Formula; System; Theory; Remark; Shortest bond length Mo-Mo [Å]; Longest bond length Mo-Mo [Å]; Bond length Mo-Br (to the adsorbate) [Å]
clean Mo(110); "surface Mo atom (bonded to 10 Mo, and to Br of the adsorbate; level with the adsorbate-free surface's top heavy atom; one of 3 alike) beside reacted HBr (split into Br (on Mo) and H (on Mo)), surface concentration Γ = 0.89 nm⁻²"; r²SCAN+rVV10; other products may be lower; 2.67; 3.16; 2.70